* monoclinic MgZnCd<sub>2</sub>S<sub>2</sub>Se<sub>2</sub> [Pm, monoclinic]: r²SCAN mean distance from Cd to its 4 nearest neighbours 2.593 Å, mean distance from Zn to its 4 nearest neighbours 2.426 Å